First-principles data

HSE06 gives a two-dimensional crystal of orthorhombic tin(II) oxide (space group Pnma, No. 62) (1-layer slab) a VBM depth below vacuum of 6.0 eV. As measured, SnO (P4/nmm) has an ionisation energy of 4.65 eV (film, p-type, measured in air, photoelectron spectroscopy in air). PBE0@PBE gives a two-dimensional crystal of rhombohedral In₂SeS (space group R3m, No. 160) (N = 4 layers) (remark: doubtful) a VBM depth below vacuum of 6.6 eV. LDA predicts that a (110)-oriented surface of zinc-blende SiGe (H-capped slab of thickness 9.8 Å) has a VBM depth below vacuum of 4.3 eV. r2SCAN gives the (11-20) surface of Cd2PCl (space group R3m) (8.6 Å film) a VBM depth below vacuum of 5.5 eV. PBEsol gives a (112̄0)-oriented surface of rhombohedral ZnHg₄Se₅ (space group R3m, No. 160) (t_film = 8.5 Å) a VBM depth below vacuum of 5.4 eV. HSE06 predicts that a (010)-oriented surface of orthorhombic Zn₂MgO₃ (space group Imm2, No. 44) (t_film = 4.9 Å) has a VBM depth below vacuum of 6.8 eV. PBE gives the (001) surface of galena (PbS) (space group Fm-3m) (9.0 Å film) a VBM depth below vacuum of 4.5 eV. In the lab, PbS (Fm-3m) shows an ionisation energy of 5 eV (photoemission threshold). r2SCAN+rVV10 predicts that a two-dimensional crystal of monoclinic Hf₃S₅Te (space group Cm, No. 8) (1-layer slab) has a VBM depth below vacuum of 5.1 eV.